{"formula": "Hg7SeTe6", "sg": "Cm", "xc": "HSE06", "calculated E_gap (HOMO-LUMO) [eV]": 0.019}
{"formula": "V4WSn", "sg": "Cmmm", "xc": "PET-MAD-S 1.6 (machine-learned potential)", "bulk modulus B_0 [GPa]": 192}